Simulation summary

NbMoN2 (P-31m); HSE06 hybrid DFT (remark: doubtful); energy of mixing from MoN and NbN in the P63/mmc structure: -14.87 meV/atom